DFT results

r2SCAN+rVV10 gives Sb2Te3 (space group R-3m) (tetradymite structure, in tension along [10-10], other stresses relaxed) (remark: past the first instability in r2SCAN+rVV10) a minimum Sb–Te distance at maximum stress among atoms that are neighbors in the unstrained crystal of 2.94 Å and a d_max(Sb–Te) at peak stress over pairs that are neighbors at zero strain of 3.48 Å.